When an Al–Hf defect pair (Al_Zr–Hf_Zr) in monoclinic ZrO₂ (charge 0, spin 1/2, about C1 symmetry, nucleus: O with 3 Zr at 2.03 to 2.18 Å, 2.97 Å from the atom with the most spin) is calculated with hybrid DFT (HSE06) (remark: a lower, rearranged state exists), the isotropic hyperfine interaction with the oxygen-17 nucleus is -3.28 MHz, the A_dip(¹⁷O) (A∥ = A_iso + 2A_dip) is -3.57 MHz, the CQ(¹⁷O) is -0.92 MHz, the η is 0.60, the atomic spin population (Voronoi partitioning) is 0.019 electrons and the net s-electron spin within the atom's projector augmented-wave sphere is 0.001 electrons.
We ran r2SCAN on HSE06 geometries on a Ge–O defect pair (Ge_Al–Oᵢ) in alpha-Al₂O₃ (space group R3̄c) (charge 0, spin 1/2, about C1 symmetry, nucleus: O with 1 O at 1.85 Å and 3 Al at 1.85 to 2.01 Å, part of the defect and with the most spin) (remark: this charge is never the stable one; in a test radical the isotropic part was over 25% off the all-electron value) and found that its isotropic hyperfine interaction with the oxygen-17 nucleus is -86.6 MHz and its A_dip(¹⁷O) (A∥ = A_iso + 2A_dip) is -89.9 MHz.
When a Zr–O defect pair (Zr_Ga–Oᵢ) in monoclinic Ga₂O₃ (charge 0, spin 1/2, on the Ga site with 6 O at a mean 2.00 Å, about C1 symmetry, nucleus: O with 3 Ga at 1.81 to 1.97 Å, 4.41 Å from the atom with the most spin) is calculated with PBEsol on HSE06 geometries (remark: this charge is never the stable one), the isotropic hyperfine interaction with the oxygen-17 nucleus is -16.2 MHz, the A_dip(¹⁷O) (A∥ = A_iso + 2A_dip) is -6.58 MHz, the CQ(¹⁷O) is 6.23 MHz and the atomic spin population (Voronoi partitioning) is 0.039 electrons.
When a La–Ta defect pair (La_Hf–Ta_Hf) in ferroelectric orthorhombic HfO₂ (charge -1, spin 1/2, about C1 symmetry, nucleus: O with 2 Hf at 2.06 to 2.16 Å, 1 Ta at 2.17 Å and 1 La at 2.89 Å, 2.17 Å from the atom with the most spin) is calculated with r2SCAN on HSE06 geometries (remark: the electron may be partly the host's own; in a test radical the isotropic part was over 25% off the all-electron value), the isotropic hyperfine interaction with the oxygen-17 nucleus is -2.65 MHz and the A_dip(¹⁷O) (A∥ = A_iso + 2A_dip) is -3.85 MHz.
When Si on Hf's site next to a vacancy of O in HfZrO4 (space group Pc) (polar orthorhombic phase, Hf and Zr in alternate (001) planes, charge -1, spin 1/2, on the O site with 2 Hf and 1 Zr at a mean 2.11 Å, about C1 symmetry, nucleus: O with 1 Si at 1.73 Å, 1 Hf at 2.09 Å and 1 Zr at 2.28 Å, 1.73 Å from the atom with the most spin) is calculated with r2SCAN on HSE06 geometries (remark: in a test radical the isotropic part was over 25% off the all-electron value), the isotropic hyperfine interaction with the oxygen-17 nucleus is -18.7 MHz and the A_dip(¹⁷O) (A∥ = A_iso + 2A_dip) is -5.34 MHz.
We ran hybrid DFT (HSE06) on Zn on Ge's site in rutile GeO2 (space group P42/mnm) (charge 0, spin 1, about Cs symmetry, nucleus: O with 2 Ge at 1.81 to 1.83 Å and 1 Zn at 1.95 Å, 4.04 Å from the atom with the most spin) and found that its isotropic hyperfine interaction with the oxygen-17 nucleus is -4.57 MHz, its A_dip(¹⁷O) (A∥ = A_iso + 2A_dip) is -5.80 MHz, its CQ(¹⁷O) is 7.48 MHz, its η is 0.65, its atomic spin population (Voronoi partitioning) is 0.065 electrons and its net s-electron spin within the atom's projector augmented-wave sphere is 0.002 electrons.
When an Ir-for-Si substitution in alpha-quartz SiO₂ (charge -2, spin 1/2, about C1 symmetry, nucleus: O with 2 Si at 1.59 to 1.64 Å, 4.35 Å from the atom with the most spin) is calculated with PBEsol on HSE06 geometries, the isotropic hyperfine interaction with the oxygen-17 nucleus is -3.46 MHz, the A_dip(¹⁷O) (A∥ = A_iso + 2A_dip) is -0.69 MHz, the CQ(¹⁷O) is -4.81 MHz and the atomic spin population (Voronoi partitioning) is 0.004 electrons.
When Ti on Mg's site in MgO (space group Fm-3m) (charge +1, spin 1/2, about D4h symmetry, nucleus: O with 6 Mg at 2.08 to 2.11 Å, 4.7 Å from the atom with the most spin, mean of 8 alike) is calculated with hybrid DFT (HSE06), the isotropic hyperfine interaction with the oxygen-17 nucleus is -0.42 MHz, the A_dip(¹⁷O) (A∥ = A_iso + 2A_dip) is -0.17 MHz, the CQ(¹⁷O) is -0.04 MHz and the atomic spin population (Voronoi partitioning) is 0.001 electrons.
When a Mn-for-La substitution in hexagonal La₂O₃ (space group P3̄m1) (charge 0, spin 2, about C1 symmetry, nucleus: O with 1 Mn at 1.93 Å and 4 La at 2.72 to 2.89 Å, 1.93 Å from the atom with the most spin) is calculated with PBEsol on HSE06 geometries, the isotropic hyperfine interaction with the oxygen-17 nucleus is -0.71 MHz, the A_dip(¹⁷O) (A∥ = A_iso + 2A_dip) is 2.87 MHz, the CQ(¹⁷O) is -3.06 MHz and the atomic spin population (Voronoi partitioning) is 0.070 electrons.